{"formula": "rock-salt NaBr", "sg": "Fm-3m", "case": "(001) in-plane biaxial strain of -2.4%", "xc": "AM05", "conduction-band effective mass [m_e]": 0.32}
{"formula": "ordered Si0.25Ge0.75C", "sg": "P-43m", "xc": "AM05", "conduction-band effective mass [m_e]": 0.38}
{"formula": "HfLa2SrO6", "sg": "P2_1/c", "case": "+3.6% shear, axes [001] and [010]", "xc": "DFT-LDA", "remark": "doubtful", "conduction-band effective mass [m_e]": 2.77}
{"formula": "Zn3MgS2Se2", "sg": "P3m1", "case": "+1% [1-100] uniaxial strain", "xc": "optB88-vdW", "conduction-band effective mass [m_e]": 0.16}
{"formula": "LaScO3", "sg": "R-3c", "case": "at 2 GPa", "xc": "SCAN", "conduction-band effective mass [m_e]": 1.14}
{"formula": "La2ScGaO6", "sg": "P4/mmm", "xc": "DFT (PBE)", "conduction-band effective mass [m_e]": 0.71}
{"formula": "V2Zn3O8", "sg": "Cmce", "xc": "DFT (PBE)", "remark": "doubtful", "conduction-band effective mass [m_e]": 3.30}
{"formula": "BaSiF6", "sg": "P2/m", "case": "in the unit cell of BaTiF6", "xc": "DFT (PBE)", "conduction-band effective mass [m_e]": 0.56}
{"formula": "Cd4SiS6", "sg": "Cc", "case": "+4.5% shear, axes [010] and [001]", "xc": "PBE+D4", "conduction-band effective mass [m_e]": 0.19}
{"formula": "AlGa2YO6", "sg": "R3", "xc": "DFT (PBEsol)", "conduction-band effective mass [m_e]": 0.34}
{"formula": "Al2GaInO6", "sg": "Cm", "case": "-3% [100] uniaxial strain, lateral dimensions fixed", "xc": "PBE+D3", "conduction-band effective mass [m_e]": 0.28}
{"formula": "Pb2HfTiO6", "sg": "I4mm", "xc": "RPBE", "conduction-band effective mass [m_e]": 0.91}